## Ga2In3AlN6 [P1]
DFT-LDA results
remark: doubtful: it includes the strain energy of another functional's geometry
AlIn5N6–AlGa5N6 mixing energy (P31m endmembers as reference): 11.70 meV atom⁻¹